Simulation summary

Q: What does HSE06 give for a (101)-oriented Al₄ZnIr₅ surface in P4/mmm, tetragonal (11.7 Å thick film) (remark: doubtful: it includes the strain energy of another functional's geometry)?
A: The surface energy σ is 3.03 J/m².

Task: estimate the HISS result for a (010)-oriented Ir₃Ti₄ surface in P1̄, triclinic (11.5 Å thick film).
Answer: E_vac − EF 4.00 eV

Task: estimate the mBEEF result for a neutral Rh-on-W antisite (site 3 of 3) in Rh₅W₃ in Amm2, orthorhombic (32-atom simulation cell).
Answer: N(E) within ~0.4 eV of EF 0.743 states/eV per atom

Q: What does PBEsol give for AuMoV₂ in P4/mmm, tetragonal?
A: The bulk elastic modulus is 214 GPa.

Task: estimate the HSE06 result for a (100)-oriented Cu₂MgGeSe₄ surface in I4̄2m, tetragonal (14.3 Å thick film).
Answer: surface energy σ 0.73 J/m²

Q: What does GFN1-xTB (tight binding) give for Ga₆P₅As in C2, monoclinic?
A: The bulk elastic modulus is 67 GPa.

Q: What does PET-MAD-S 1.6 (machine-learned potential) give for RhHf₅Sb₂ in I4/mcm, tetragonal (remark: without LO-TO splitting)?
A: The top zone-centre optical mode is 229 cm⁻¹.

Q: What does HISS give for a (101̄0) surface slab of La₂CaTe₃ (approximately 12 Å thick, {211} in cubic notation, with yttrium replacing the outermost lanthanum)?
A: The computed bandgap energy is 0.00 eV.

Task: estimate the r2SCAN result for Pd₅YCaSi₂ in P4/mmm, tetragonal.
Answer: N(E) within ~0.4 eV of EF 0.444 states/eV per atom

Task: estimate the HSE06 result for a neutral Y monovacancy in Ag₆YMg in C2/m, monoclinic (32-atom supercell, elemental reference states) (remark: doubtful: it includes the strain energy of another functional's geometry).
Answer: formation energy 2.12 eV

Q: What does r2SCAN give for a neutral Y vacancy in LaYO3 in P-6m2 (45-atom cell)?
A: The total spin moment per cell is 3 Bohr magnetons and the highest spin moment of any atom is 0.153 Bohr magnetons.

Q: What does r²SCAN+SOC give for the (100) surface of SrV3O8 in C2/m (4.3 Å film)?
A: The highest spin moment of any atom is 0.566 Bohr magnetons and the highest atom-resolved orbital moment mL in absolute value is 0.004 Bohr magnetons.